We ran PET-OMAD-S+D3(BJ) (machine-learned potential) on Cd1 Te2 Zn1 [P3m1] and found that its atomic volume is 29.9 Å³/atom.

When wulfenite (PbMoO4) [I41/a] is calculated with DFT-PBEsol, the heat of formation is -1.89 eV/atom. As measured, it has a formation enthalpy of -1051.9 kJ/mol (wulfenite, 298.15 K).

We ran DFT-PBE on Ni substituting for Mn in rhodochrosite (MnCO3) [R-3c] (1 in 8) and found that its a is 4.783 Å, its c-axis length is 15.65 Å, its mean dopant–neighbour distance over the 6 closest atoms is 2.129 Å and its relative change in volume per atom is -1.603 %.

When Mo1 N2 W1 [Pmm2] is calculated with PET-OMat-S (machine-learned potential), the bulk modulus is 353 GPa.